1. tungsten carbide WC (P-6m2), V_C–Cl complex, Cl neighboring 6 W and 8 C, vacancy creation included, reference states: Cl2(g) for added Cl, elemental carbon for removed C: PBEsol on rescaled r2SCAN geometries (remark: not checked against measurements) dissolution energy neglecting zero-point vibrations 3.02 eV, E_sol incl. r2SCAN ZPE 3.08 eV